DFT results

Formula, Space group, System, Method, Remark, Result
Mg at the Ir(111)/α-Al2O3(0001) coincidence interface with Al-terminated α-Al2O3, -, "one solute atom per 0.77 nm², matched at 3:1 surface cells, rotated by 30°, Al2O3 strained by -1.1% and -1.1%", RPBE, "not checked against measurements; an idealized interface, with no sites tried inside the Al2O3; the cell's two interfaces act on each other across the thin layer", "impurity segregation energy from substitutional solution in bulk iridium, energetically most favourable site (negative if bound) -0.47 eV"
"SiCl4 on the Si-terminated CoSi2(111) surface bearing 0.7 1,4-diisopropyl-1,4-diazabutadiene ligands per nm²", -, "1.49 nm² cell, iPr-dad: 1,4-diisopropyl-1,4-diazabutadiene", r²SCAN+rVV10//rev-vdW-DF2, the same calculation in rev-vdW-DF2 missed its lab check on clean surfaces, energy of adsorption (negative = exothermic) -0.53 eV
"initially bare tetragonal SrTiO3(001), SrO-ended, after replacing 5.0 O per nm² by S", -, "reaction O(surface) + H2S(g) → S(surface) + H2O(g), 1.21 nm² cell", RPA@PBEsol//r²SCAN+rVV10, not checked against measurements, average reaction energy from zero to this coverage -0.76 eV
oxygen vacancy with incorporated nitrogen near the interface between amorphous HfO2 and the amorphous In2O3 beneath it, -, 2.0 Å into the amorphous HfO2 from interface 1, HISS, one site in one model; a lower state of another sort isn't counted; a lower structure may be missing; not checked against measurements, "binding energy of N relative to a free N atom (positive if bound), Fermi level at the CBM of amorphous In2O3 3.43 eV"
"Si(GeH3)(OH)2-GeH3 + H2O2 reaction in water (Si–Ge bond oxidation, cluster model of SiGe)", -, "1 further explicit water, etchant at 1 mol/L, multistep oxidation", PBE0-D3(BJ)/SMD//B3LYP-D4, this method missed its lab check; the change with temperature is unreliable; ωB97M-V's barriers for Ge and SiGe are far above those from measured etch rates, log10(k_Eyring/s⁻¹) per bond at 80 °C with 1 mol/L etchant -3.8
amorphous In-Ga oxide (In:Ga = 1:2), -, "O atom (neighbours Ga at 1.96 Å (which has 5 O), Ga at 2.02 Å (5 O), In at 2.14 Å (5 O), Ga at 2.24 Å (6 O)), defect-free, quenched sample 1, 1 eV broadening, energy scale calibrated to ZnO's measured peak", LAK with a full core hole on r²SCAN geometries, such values missed their lab check; a learned potential made the glass, O K-edge onset energy (σ = 0.25 Mb) 532.39 eV; O K-edge XAS centroid (528–548 eV) 538.49 eV; position of the 1st of 3 absorption peaks at the O K edge 534.0 eV; energy position of oxygen K-edge XANES peak 2 of 3 538.9 eV; photon energy at the 3rd of 3 O K-edge absorption maxima 544.0 eV
wurtzite AlN, P63mc, "Be on Al's site next to Hf on Al's site, charge -1, spin 1/2, about C1 symmetry, nucleus: N with 4 Al at 1.87 to 1.90 Å, 3.5 Å from the atom with the most spin", DD-PBE0 on HSE06 geometries, -, isotropic hyperfine parameter A_iso of ¹⁴N 18.4 MHz; ¹⁴N dipolar HFCC A_dip (A∥ = A_iso + 2A_dip) 1.26 MHz; ¹⁴N nuclear quadrupole coupling constant -0.11 MHz; atomic spin population (Voronoi partitioning) 0.037 electrons
amorphous Ga-Zn-O with Ga:Zn = 2:1, -, "Zn atom (bonded to 4 O; 2.63 Å from the defect) at an O vacancy with one H 3.5 Å away (charge -1; as H on metal; the missing O was bonded to 2 Ga and 1 Zn; the metals nearest to the vacant site are Ga at 1.3 Å, Ga at 1.8 Å, Zn at 2.1 Å, Ga at 3.2 Å and Ga at 3.5 Å)", HSE06 on r²SCAN geometries, such values missed their lab check; a learned potential made the glass; metals trap two of the electrons, nuclear quadrupole coupling constant C_Q of ⁶⁷Zn 28.6 MHz
unpassivated InAs(110) surface, -, "etch step HCl(g) → Cl (on 1 In) + H (on 1 As) (HCl splitting its H-Cl bond, starting over In and As), 1.57 nm² cell", r²SCAN+rVV10, charges from the smooth valence density, "total Bader charge of the gas-derived atoms at the transition state -0.21 e; net Bader charge on the atoms originating from the gas, with the products adsorbed -0.83 e"
intermediate species in Sn–O bond rupture via F⁻ attack on Sn(OH)-OSnOH (a molecular model of SnO) in aqueous medium, -, "3 further explicit waters, etchant at 1 mol/L, a path on which the metal first binds the new group; at this point: with the bond whole and a new group other than water on the metal", B3LYP-D4/C-PCM, -, Sn–O_LG distance (LG: leaving group) 2.199 Å; new Sn–F bond length 2.118 Å; angle of the new bond relative to the bond to the leaving group 88 degrees
amorphous Ga-Zn oxide (Ga:Zn = 1:1), -, "O atom (bonded to 1 Ga and 2 Zn; to 1 Ga and 3 Zn without the defect; 2.77 Å from the defect) at an O vacancy holding one H (charge +1; as H on metal; the missing O was bonded to 1 Ga and 3 Zn; nearest metals Zn at 1.7 Å, Zn at 2.0 Å, Ga at 2.1 Å, Zn at 2.9 Å and Ga at 3.4 Å)", HSE06 on r²SCAN geometries, such values missed their lab check; a learned potential made the glass, ¹⁷O quadrupole coupling C_Q (eQV_zz/h) 3.02 MHz
elementary step cyclo[CH2CH2CHCHCH2CHCHCH]* + O* -> cyclo[CH2CHCHCH2CHCHCHCH]* + OH* on the Rh(100) surface, -, -, rev-vdW-DF2, this method missed its lab check, activation energy relative to the separately adsorbed reactants 0.82 eV